First-principles data

| Crystal | Space group | Functional | Result |
|---|---|---|---|
| MgCd2Te3 | Cc | r2SCAN+rVV10 | mean on-site interatomic force constant (IFC) for Mg 81 N/m; mean on-site interatomic force constant (IFC) for Cd 76 N/m; mean on-site interatomic force constant (IFC) for Te 102 N/m |
| perovskite TbRhO3 | - | r2SCAN | mean on-site interatomic force constant (IFC) for Tb 219 N/m; mean on-site interatomic force constant (IFC) for Rh 460 N/m; mean on-site interatomic force constant (IFC) for O 209 N/m |
| MnPdTeO6 | P-31c | r2SCAN+U | mean on-site interatomic force constant (IFC) for Mn 103 N/m; mean on-site interatomic force constant (IFC) for Pd 643 N/m; mean on-site interatomic force constant (IFC) for Te 670 N/m; mean on-site interatomic force constant (IFC) for O 233 N/m |
| ordered lithium ferrite (LiFe5O8) | - | r2SCAN+U | mean on-site interatomic force constant (IFC) for Li 54 N/m; mean on-site interatomic force constant (IFC) for Fe 276 N/m; mean on-site interatomic force constant (IFC) for O 204 N/m |
| NaSn2Cl5 | Pnnm | r2SCAN+rVV10 | mean on-site interatomic force constant (IFC) for Na 32 N/m; mean on-site interatomic force constant (IFC) for Sn 82 N/m; mean on-site interatomic force constant (IFC) for Cl 52 N/m |
| BaTi2F10 | C2/c | r2SCAN | mean on-site interatomic force constant (IFC) for Ba 87 N/m; mean on-site interatomic force constant (IFC) for Ti 474 N/m; mean on-site interatomic force constant (IFC) for F 141 N/m |
| cesium hexachloroplumbate(IV) (Cs2PbCl6) | Fm-3m | r2SCAN+rVV10 | mean on-site interatomic force constant (IFC) for Cs 26 N/m; mean on-site interatomic force constant (IFC) for Pb 222 N/m; mean on-site interatomic force constant (IFC) for Cl 60 N/m |
| Ca3Sn2S7 | P63 | r2SCAN+rVV10 | mean on-site interatomic force constant (IFC) for Ca 82 N/m; mean on-site interatomic force constant (IFC) for Sn 216 N/m; mean on-site interatomic force constant (IFC) for S 112 N/m |
| NaTmS2 | R-3m | r2SCAN | mean on-site interatomic force constant (IFC) for Na 34 N/m; mean on-site interatomic force constant (IFC) for Tm 147 N/m; mean on-site interatomic force constant (IFC) for S 108 N/m |
| CaGeSiO5 | C2/c | r2SCAN | mean on-site interatomic force constant (IFC) for Ca 148 N/m; mean on-site interatomic force constant (IFC) for Ge 435 N/m; mean on-site interatomic force constant (IFC) for Si 717 N/m; mean on-site interatomic force constant (IFC) for O 303 N/m |
| NdZn5 | P6/mmm | r2SCAN | mean on-site interatomic force constant (IFC) for Nd 97 N/m; mean on-site interatomic force constant (IFC) for Zn 82 N/m |
| Li3GaN2 | Ia-3 | r2SCAN | mean on-site interatomic force constant (IFC) for Li 90 N/m; mean on-site interatomic force constant (IFC) for Ga 276 N/m; mean on-site interatomic force constant (IFC) for N 207 N/m |